Q: What does PBE give for Na₂Tl₂PBr in No. 99?
A: The formation energy is -0.45 eV/atom.

Q: What does PBEsol give for Zr3Al in Pm-3n?
A: The Poisson's ratio (Hill average) is 0.292, the longitudinal speed of sound in a polycrystal is 5.358 km/s, the transverse speed of sound in a polycrystal is 2.903 km/s and the elastic Debye temperature is 352.0 K.

Task: estimate the GW (G₀W₀@LDA) result for zinc-blende aluminum phosphide.
Answer: theoretical band gap 2.40 eV
Measurements on it find a band gap of 2.43 eV (zinc blende, 298 K).

Q: What does PBE+U give for MnGe₂Cr₂O₆ in No. 58?
A: The formation energy is -1.77 eV/atom.

Q: What does PBE give for a 2D sheet of ordered Hf₀.₅Ti₀.₅NCl (lattice parameters set to HfZrN₂Cl₂ values)?
A: The theoretical band gap is 1.58 eV.

Task: estimate the GFN1-xTB (tight binding) result for AlIn₂P₂As in No. 156 (remark: without LO-TO splitting).
Answer: highest zone-center phonon frequency 362 cm-1

Q: What does PBEsol give for Co₆WTa in No. 187?
A: The volume is 11.3 Å³/atom.

Q: What does r2SCAN give for MoHfN₂ in No. 164?
A: The formation energy is -1.01 eV/atom.

Task: estimate the PBE result for Ni₃PtCo₂Fe₂ in No. 99 (uniaxial strain ∥ [001]: -1%).
Answer: density of states within about 0.2 eV of the Fermi level 0.695 states/eV per atom, spin polarisation near the Fermi level -51.59 %, largest spin moment on one atom 2.912 μB, energy relative to the unstrained cell 0.588 meV/atom and uniaxial stress, positive in tension -1.526 GPa

Q: What does WC give for a sheet of SnO (+1% uniaxial strain along a shortest lattice vector)?
A: The electron affinity is 2.30 eV.

Task: estimate the PBE result for BiCuS₂ in No. 62 ((001) plane strained biaxially by +3.6%) (remark: doubtful).
Answer: mean in-plane stress, positive in tension 2.024 GPa

Task: estimate the PBE result for NiPt₂Co in No. 65.
Answer: lattice constant a 5.419 Å, lattice constant b 7.335 Å, lattice constant c 2.708 Å, density 15.67 g/cm³ and mean distance to the nearest neighbour 2.652 Å